DFT results

Au2Bi3 (P6_3/mmc, No. 194)
functional: r²SCAN
cell length a: 4.844 angstrom
lattice parameter c: 13.51 angstrom